Computed values

compound  symmetry  method  calculated band gap [eV]  lab value
BN  P63/mmc, No. 194  HSE06  5.62  band gap 6.5 eV (hexagonal, approximate)
chalcopyrite CdSnP2  -  r²SCAN  0.78  band gap 1.17 eV (chalcopyrite, 298 K, direct)